DFT results

Compound	Symmetry	System	Functional	m*_DOS,e (HSE06) [mₑ]
chalcopyrite magnesium silicon diphosphide	I-42d	carriers: electrons	HSE06 with spin-orbit coupling where it matters, at 300 K	0.35